First-principles data

a-InGaZnO (In:Ga:Zn = 1:4:1), O atom (bonded to 1 In, 1 Ga and 1 Zn; 3.25 Å from the defect) at an O vacancy (charge 0; the missing O was bonded to 1 In, 1 Ga and 2 Zn; nearest metals Zn at 1.7 Å, In at 1.7 Å, Zn at 1.8 Å, Ga at 2.4 Å and Ga at 3.6 Å) by LAK on r2SCAN geometries (remark: such values missed their lab check; a learned potential made the glass) → ¹⁷O quadrupolar coupling constant C_Q 4.33 MHz
gaseous Te(vinyl)Cl, name: chloro(vinyl)tellurium by binary-encounter-Bethe (BEB) theory on G0W0 levels//ωB97X-D3(BJ) (remark: not checked against measurements) → electron-impact ionisation rate coefficient for Maxwellian electrons at kT = 2 eV 7.8e-16 m³/s, electron-impact ionisation rate coefficient for Maxwellian electrons at kT = 3 eV 4.9e-15 m³/s, electron-impact ionisation rate coefficient for Maxwellian electrons at kT = 5 eV 2.6e-14 m³/s, electron-impact ionisation rate coefficient for Maxwellian electrons at kT = 10 eV 1.2e-13 m³/s
Cu3Al (space group Pmmn), interstitial C next to a vacancy of Al, with the a axis shorter than b by r2SCAN (remark: not checked against measurements; a lower pair with a displaced host atom isn't counted; only metastable, as the same atoms are lower as a pair) → formation energy relative to the most stable C site in the extreme Cu-rich limit, where a native defect has zero formation energy 1.18 eV, formation energy relative to the most stable C site in the extreme Al-rich limit, where a native defect has zero formation energy 1.74 eV, formation energy relative to the most stable C site, at the midpoint of the chemical potential range 1.46 eV
aqueous-phase process [Cr(SO$_{4}$)(H$_{2}$O)$_{5}$]⁺ + SO$_{4}$²⁻ → [Cr(SO$_{4}$)$_{2}$(H$_{2}$O)$_{4}$]⁻ + H$_{2}$O, ligand, in any protonation state: sulfate by PBE0-D3(BJ)/SMD//B3LYP-D4 with no outer waters (remark: the same calculation in ωB97M-V/SMD missed its lab check; the method's mean absolute error on like measurements is 10.0 log units) → log stability constant (log₁₀ K) at 25 °C 15.4
wurtzite AlN (space group P63mc), C on N's site next to O on N's site, charge -1, spin 1/2, about Cs symmetry, nucleus: Al with 4 N at 1.89 to 1.93 Å, 2.94 Å from the atom with the most spin by DD-PBE0 on HSE06 geometries (remark: this charge is never the stable one) → aluminum-27 nuclear quadrupole coupling eQV_zz/h -2.74 MHz, Voronoi spin population of the atom 0.056 electrons
rutile stannic oxide, fluorine-nitrogen pair (F$_{O}$–N$_{O}$), charge +1, spin 1/2, about C2v symmetry, nucleus: Sn with 4 O at 2.01 to 2.05 Å, 1 N at 2.09 Å and 1 F at 2.24 Å, 2.09 Å from the atom with the most spin, mean of 2 alike by PBEsol on HSE06 geometries → Voronoi spin population of the atom -0.006 electrons
rock salt Al0.75Sc0.25N with P on 2.08% of the anion sites, stress-free, one quasi-random Al36Sc12PN47 cell by r2SCAN (remark: not checked against measurements) → a-axis lattice constant 4.201 Å
adsorbed NH$_{2}$ on the mixed Ru/Si-terminated (110) surface of CsCl-type RuSi with a precoverage of 10.3 Si atoms per nm², 0.97 nm² cell by rev-vdW-DF2 → shortest N-Si distance (adsorbate N, surface Si) 1.73 Å, d(N–H) in the adsorbate 1.02 Å
Langmuir–Hinshelwood step H$_{2}$* + Cl* → HCl* + H* on Cl-precovered (8.6 Cl per nm²) Al/Sc-terminated Al$_{3}$Sc(111), 1.16 nm² cell by r2SCAN+rVV10//rev-vdW-DF2 (remark: the same calculation in rev-vdW-DF2 missed its lab check on clean surfaces' barriers; it binds differently on the clean surface) → change in transition-state energy from the clean surface, with both energies relative to the gas 0.64 eV
zircon-type hafnium orthosilicate, boron-phosphorus pair (B$_{Si}$–P$_{Si}$), charge +1, spin 1/2, about Cs symmetry, nucleus: P with 4 O at 1.54 Å, part of the defect, 5.03 Å from the atom with the most spin by PBEsol on HSE06 geometries → Voronoi spin population of the atom 0.000 electrons
amorphous phosphosilicate with a 1:8 phosphorus-to-silicon atom ratio (represented by Si$_{32}$P$_{4}$O$_{74}$), reaction P=O + H2 → P(H)-OH of one molecule with one P=O bond, at one 1.45 Å bond picked as typical, with the attacked P bonded to O at 1.45, O at 1.57, O at 1.58 and O at 1.58 Å, and the double bond's O to 1 P by rev-vdW-DF2 on r2SCAN+rVV10 geometries (remark: barely checked against measurements; the glass is a bond-switching model; probably about 0.2 eV too low, to judge by coupled cluster on molecules) → ΔE‡ (relative to the separated gas molecule and glass) 2.10 eV, reaction barrier measured from the molecule's most stable state beside the bond 2.20 eV
CuAu-ordered Ga$_{0.5}$Al$_{0.5}$As (space group P-4m2), nickel substituting for aluminum, an ordered alloy by HSE06 (remark: this method missed its lab check on levels) → 0–0 transition energy for electron capture starting from charge state 0 1.47 eV